According to scalar-relativistic ωB97M-V, a single gas-phase pair of neutral Tc and La atoms (energy: CM frame, scattering: classical, potential: repulsive part, state: lowest found) (remark: not checked against measurements) has a diffusion cross section at 100 eV of 5.02 Å², a diffusion cross section at 300 eV of 3.42 Å², a diffusion cross section at 1000 eV of 1.96 Å² and a diffusion cross section at 3000 eV of 1.07 Å².

According to scalar-relativistic PBE0, an isolated pair of neutral Cr and Ag atoms (lowest electronic state found, classical scattering by the repulsive part of the potential, by centre-of-mass energy) (remark: not checked against measurements) has a diffusion cross section at 100 eV of 4.10 Å², a diffusion cross section at 300 eV of 2.51 Å², a diffusion cross section at 1000 eV of 1.38 Å² and a diffusion cross section at 3000 eV of 0.732 Å².

At the scalar-relativistic LDA level, a single gas-phase pair of neutral Ge and Au atoms (energy: CM frame, scattering: classical, potential: repulsive part, state: lowest found) (remark: not checked against measurements) shows a diffusion cross section at 100 eV of 4.69 Å², a diffusion cross section at 300 eV of 3.10 Å², a diffusion cross section at 1000 eV of 1.75 Å² and a diffusion cross section at 3000 eV of 0.976 Å².

At the scalar-relativistic PBE0 level, a single gas-phase pair of neutral K and Mn atoms (energy: CM frame, scattering: classical, potential: repulsive part, state: lowest found) (remark: not checked against measurements) shows a diffusion cross section at 100 eV of 3.18 Å², a diffusion cross section at 300 eV of 1.83 Å², a diffusion cross section at 1000 eV of 0.960 Å² and a diffusion cross section at 3000 eV of 0.453 Å².

At the scalar-relativistic Hartree-Fock level, a single gas-phase pair of neutral Si and Hf atoms (energy: CM frame, scattering: classical, potential: repulsive part, state: lowest found) (remark: not checked against measurements) shows a diffusion cross section at 100 eV of 4.01 Å², a diffusion cross section at 300 eV of 2.42 Å², a diffusion cross section at 1000 eV of 1.23 Å² and a diffusion cross section at 3000 eV of 0.625 Å².

According to scalar-relativistic Hartree-Fock, a single gas-phase pair of neutral Se and Lu atoms (energy: CM frame, scattering: classical, potential: repulsive part, state: lowest found) (remark: not checked against measurements) has a diffusion cross section at 100 eV of 4.86 Å², a diffusion cross section at 300 eV of 3.04 Å², a diffusion cross section at 1000 eV of 1.70 Å² and a diffusion cross section at 3000 eV of 0.950 Å².

According to scalar-relativistic CCSD(T), an isolated pair of neutral Ba and W atoms (lowest electronic state found, classical scattering by the repulsive part of the potential, by centre-of-mass energy) (remark: not checked against measurements; less sure, as one determinant describes the pair poorly) has a diffusion cross section at 100 eV of 5.80 Å² and a diffusion cross section at 300 eV of 3.79 Å².

At the scalar-relativistic PBE0 level, a single gas-phase pair of neutral Si and Mn atoms (energy: CM frame, scattering: classical, potential: repulsive part, state: lowest found) (remark: not checked against measurements) shows a diffusion cross section at 100 eV of 2.98 Å², a diffusion cross section at 300 eV of 1.77 Å², a diffusion cross section at 1000 eV of 0.833 Å² and a diffusion cross section at 3000 eV of 0.377 Å².

At the scalar-relativistic CCSD(T) level, a single gas-phase pair of neutral Ru and Cs atoms (energy: CM frame, scattering: classical, potential: repulsive part, state: lowest found) (remark: not checked against measurements) shows a diffusion cross section at 100 eV of 5.41 Å², a diffusion cross section at 300 eV of 3.55 Å², a diffusion cross section at 1000 eV of 1.99 Å² and a diffusion cross section at 3000 eV of 1.08 Å².

According to scalar-relativistic CCSD(T), an isolated pair of neutral Zn and Sb atoms (lowest electronic state found, classical scattering by the repulsive part of the potential, by centre-of-mass energy) (remark: not checked against measurements) has a diffusion cross section at 100 eV of 4.43 Å² and a diffusion cross section at 300 eV of 2.86 Å².

At the scalar-relativistic ωB97M-V level, a single gas-phase pair of neutral C and Ne atoms (energy: CM frame, scattering: classical, potential: repulsive part, state: lowest found) (remark: not checked against measurements) shows a diffusion cross section at 100 eV of 1.35 Å², a diffusion cross section at 300 eV of 0.719 Å², a diffusion cross section at 1000 eV of 0.288 Å² and a diffusion cross section at 3000 eV of 0.0954 Å².

At the scalar-relativistic MP2 level, an isolated pair of neutral Re and Hg atoms (lowest electronic state found, classical scattering by the repulsive part of the potential, by centre-of-mass energy) (remark: not checked against measurements; less sure, as one determinant describes the pair poorly) shows a diffusion cross section at 100 eV of 5.82 Å² and a diffusion cross section at 300 eV of 3.81 Å².

At the scalar-relativistic ωB97M-V level, a single gas-phase pair of neutral Cl and Y atoms (energy: CM frame, scattering: classical, potential: repulsive part, state: lowest found) (remark: not checked against measurements) shows a diffusion cross section at 100 eV of 4.19 Å², a diffusion cross section at 300 eV of 2.47 Å², a diffusion cross section at 1000 eV of 1.19 Å² and a diffusion cross section at 3000 eV of 0.568 Å².

At the scalar-relativistic CCSD(T) level, a single gas-phase pair of neutral Cd and Au atoms (energy: CM frame, scattering: classical, potential: repulsive part, state: lowest found) (remark: not checked against measurements) shows a diffusion cross section at 100 eV of 5.75 Å² and a diffusion cross section at 300 eV of 3.75 Å².

At the scalar-relativistic ωB97M-V level, a single gas-phase pair of neutral F and Tl atoms (energy: CM frame, scattering: classical, potential: repulsive part, state: lowest found) (remark: not checked against measurements) shows a diffusion cross section at 100 eV of 3.47 Å², a diffusion cross section at 300 eV of 2.10 Å², a diffusion cross section at 1000 eV of 1.08 Å² and a diffusion cross section at 3000 eV of 0.528 Å².

According to scalar-relativistic ωB97M-V, a single gas-phase pair of neutral B and Kr atoms (energy: CM frame, scattering: classical, potential: repulsive part, state: lowest found) (remark: not checked against measurements) has a diffusion cross section at 100 eV of 2.53 Å², a diffusion cross section at 300 eV of 1.32 Å², a diffusion cross section at 1000 eV of 0.569 Å² and a diffusion cross section at 3000 eV of 0.229 Å².

According to scalar-relativistic r2SCAN, a neutral Y atom interacting with a second neutral Y atom in vacuum (energy: CM frame, scattering: classical, potential: repulsive part, state: lowest found) (remark: not checked against measurements) has a diffusion cross section at 100 eV of 5.02 Å², a diffusion cross section at 300 eV of 3.12 Å², a diffusion cross section at 1000 eV of 1.64 Å² and a diffusion cross section at 3000 eV of 0.849 Å².

At the scalar-relativistic CCSD(T) level, a single gas-phase pair of neutral In and Cs atoms (energy: CM frame, scattering: classical, potential: repulsive part, state: lowest found) (remark: not checked against measurements) shows a diffusion cross section at 100 eV of 5.96 Å², a diffusion cross section at 300 eV of 3.74 Å², a diffusion cross section at 1000 eV of 2.12 Å² and a diffusion cross section at 3000 eV of 1.13 Å².

According to scalar-relativistic CCSD(T), a single gas-phase pair of neutral Be and N atoms (energy: CM frame, scattering: classical, potential: repulsive part, state: lowest found) (remark: not checked against measurements) has a diffusion cross section at 100 eV of 0.997 Å², a diffusion cross section at 300 eV of 0.419 Å², a diffusion cross section at 1000 eV of 0.145 Å² and a diffusion cross section at 3000 eV of 0.0431 Å².

According to scalar-relativistic CCSD(T), an isolated pair of neutral Sb and Bi atoms (lowest electronic state found, classical scattering by the repulsive part of the potential, by centre-of-mass energy) (remark: not checked against measurements) has a diffusion cross section at 100 eV of 6.11 Å² and a diffusion cross section at 300 eV of 4.04 Å².

At the scalar-relativistic LDA level, a single gas-phase pair of neutral B and Cs atoms (energy: CM frame, scattering: classical, potential: repulsive part, state: lowest found) (remark: not checked against measurements) shows a diffusion cross section at 100 eV of 3.05 Å² and a diffusion cross section at 300 eV of 1.63 Å².

According to scalar-relativistic LDA, a single gas-phase pair of neutral Sc and Pt atoms (energy: CM frame, scattering: classical, potential: repulsive part, state: lowest found) (remark: not checked against measurements) has a diffusion cross section at 100 eV of 4.06 Å², a diffusion cross section at 300 eV of 2.67 Å², a diffusion cross section at 1000 eV of 1.53 Å² and a diffusion cross section at 3000 eV of 0.816 Å².

According to scalar-relativistic MP2, a single gas-phase pair of neutral Se and La atoms (energy: CM frame, scattering: classical, potential: repulsive part, state: lowest found) (remark: not checked against measurements; less sure, as one determinant describes the pair poorly) has a diffusion cross section at 100 eV of 5.40 Å², a diffusion cross section at 300 eV of 3.33 Å², a diffusion cross section at 1000 eV of 1.80 Å² and a diffusion cross section at 3000 eV of 0.945 Å².

According to scalar-relativistic CCSD(T), an isolated pair of neutral Na and Sc atoms (lowest electronic state found, classical scattering by the repulsive part of the potential, by centre-of-mass energy) (remark: not checked against measurements) has a diffusion cross section at 100 eV of 2.92 Å², a diffusion cross section at 300 eV of 1.49 Å², a diffusion cross section at 1000 eV of 0.690 Å² and a diffusion cross section at 3000 eV of 0.292 Å².